LAK on r²SCAN geometries gives an In atom (bonded to 6 O at 2.09 to 2.39 Å) in InGaZnO4 (amorphous, low density, 4.75 g/cm³) (quenched sample no. 7, free of defects) (remark: such values missed their lab check, which had only other elements; a learned potential made the glass) a ¹¹⁵In quadrupolar coupling constant C_Q of -224 MHz.